DFT results

At the MACE-MPA-0 (machine-learned potential) level, tetragonal Pb2Ta2Ca in P4/nmm, no. 129 shows an E_f of 0.62 eV/atom.
According to DFT-PBEsol, rhombohedral Pt3FeSi4 in R3, no. 146 has an E_f of -0.49 eV/atom.
According to DFT-PBE, monoclinic Ge3Si in Cm, no. 8 (remark: doubtful: it includes the strain energy of another functional's geometry) has an E_f of 0.03 eV/atom.
According to DFT (LDA), trigonal CuCdO2 in P3m1, no. 156 has an E_f of -0.80 eV/atom.
At the rSCAN level, orthorhombic WNb3O8 in Cmmm, no. 65 (remark: doubtful: it includes the strain energy of another functional's geometry) shows an E_f of -2.59 eV/atom.
At the DFT-PBE level, cubic In4ZnCdO8 in F-43m, no. 216 shows an E_f of -1.48 eV/atom.
At the DFT-PBEsol level, tetragonal TiHfPb2O6 in P4/mmm, no. 123 shows an E_f of -2.44 eV/atom.
At the SevenNet-l3i5 (machine-learned potential) level, MnCoPd3Ni3 in Pmm2 shows an E_f of -0.04 eV/atom.
At the PBE+D3(BJ) level, monoclinic SnZnCu2S3Se in C2, no. 5 (remark: doubtful: it includes the strain energy of another functional's geometry) shows an E_f of -0.48 eV/atom.
According to r2SCAN+rVV10, Zr2S3Se in P3m1 has an E_f of -1.80 eV/atom.
At the PET-OMat-S (machine-learned potential) level, cubic ZrC12 in Fm-3m, no. 225 shows an E_f of 2.14 eV/atom.
At the PW91 level, cubic VFeLa2S6 in Fm-3m, no. 225 (remark: doubtful: it includes the strain energy of another functional's geometry) shows an E_f of -1.23 eV/atom.